Computed values

monoclinic Al₂Se₅ (C2/m), -2% uniaxial deformation along [010] by r2SCAN+D3(BJ) -> volume 25 Å^3/atom
tetragonal ordered In₀.₈Ga₀.₂P₀.₈As₀.₂ (I-4m2), under 1 GPa by rMS-RPBEl -> volume 25 Å^3/atom
orthorhombic Cu₂HgGeS₂Te₂ (Fmm2) by MACE-MPA-0 (machine-learned potential) -> volume 25 Å^3/atom
rhombohedral CdZrN₂ (R-3m) by MACE-MPA-0 (machine-learned potential) -> volume 13 Å^3/atom
CsNaSn2O3 (C2) by MACE-MPA-0 (machine-learned potential) -> volume 26 Å^3/atom
tetragonal MgZr₄Ag (P4/mmm) by r2SCAN+SOC -> volume 22 Å^3/atom
monoclinic ordered AlOI₀.₇₅Br₀.₂₅ (Cm) by HSE06+D3(BJ) -> volume 18 Å^3/atom
ZrS2Br2 (C2/m) by rVV10 -> volume 27 Å^3/atom
monoclinic HfZrCrN₃ (C2) by PET-OMat-S (machine-learned potential) -> volume 11 Å^3/atom
HfNbNiSi3 (Amm2) by MACE-MPA-0 (machine-learned potential) -> volume 15 Å^3/atom
tetragonal SrZnCl₄ (I4₁/a) by PET-MAD-S 1.6 (machine-learned potential) -> volume 25 Å^3/atom
monoclinic CsSnFBr₂ (P2₁/m), under 6 GPa by DFT-PBEsol -> volume 25 Å^3/atom